Simulation summary

Calculations on HfSeH2 [Pmn2_1] (+2% uniaxial strain along [100], other dimensions held) with PET-OMAD-S (machine-learned potential) (remark: without LO-TO splitting) yield a highest phonon wavenumber at q = 0 (without LO–TO splitting) of 1351 cm⁻¹. Calculations on SnZr2SSe5 [P3m1] with GAM yield a CBM effective mass of 0.49 m_e.